Calculated properties

Within DFT-LDA, tetragonal LiCu2Zn intermetallic (P4/mmm, No. 123) is found to have a DOS within ~0.2 eV of E_F of 0.273 states/eV per atom and an average Fermi velocity of 10.28 10⁵ m/s.

Within DFT (PBE), trigonal rubidium platinum carbide Rb2PtC2 (P-3m1, No. 164) (at the lattice parameters of K2PtC2) is found to have a m_e* of 0.31 m_0.

Within PET-OMat-S (machine-learned potential), Mn4InAlC2 (P-6m2) (remark: without LO-TO splitting) is found to have an ω_max(Γ) of 614 cm⁻¹.

Within WC, trigonal gallium aluminum nitride GaAl3N4 (P3m1, No. 156) (remark: doubtful: it includes the strain energy of another functional's geometry) is found to have an enthalpy of formation of -1.3 eV per atom.

Within DFT (r2SCAN), monoclinic indium gallium aluminum phosphide In2GaAlP4 (Cm, No. 8) (-2% (001) biaxial strain) (remark: without LO-TO splitting) is found to have an ω_max(Γ) of 446 cm⁻¹.

cubic Sr3PCl3 (Pm-3m, No. 221) was studied in DFT (PBEsol), where its atomic volume equals 30 A^3/atom.

A 2D slab of Zr4SSe7 (in-plane strain: +3%, biaxial) was studied in DFT (PBE), where its calculated band gap E_g equals 0.9 eV.

A 2D slab of stannous oxide (SnO) (uniaxially strained by -3% along a shortest lattice vector) was studied in HSE06@PBE, where its conduction band minimum below the vacuum level equals 2.2 eV.